Crystal	Functional	Remark	log10 of the thermal desorption rate constant k_des in s⁻¹ at 200 °C	log10 of the thermal desorption rate constant k_des in s⁻¹ at 300 °C	log10 of the thermal desorption rate constant k_des in s⁻¹ at 400 °C
AlH2Cl adsorbed on Al-terminated γ-TiAl(110)	detailed balance with unit sticking on rev-vdW-DF2	this method missed its lab check on binding energies; a bond is so stretched that an adsorbate may be little more than its pieces	-4.7	-1.0	1.6